Computed values

orthorhombic Fe1 Si2 Y1 (space group Cmcm), (150) slab; r2SCAN meta-GGA; work function: 4.02 eV
Ba3Sc4O9 (space group P-31c); HSE06 hybrid DFT; calculated band gap: 4.90 eV
monoclinic Co1 Cs1 O2 (space group C2/c); r2SCAN+U; volume: 19.1 Å³/atom
hexagonal Co19 Ir1 Y4 (space group P-6m2); r2SCAN with spin-orbit coupling in second variation; orbital moment of the most magnetic atom in r2SCAN: 0.107 μB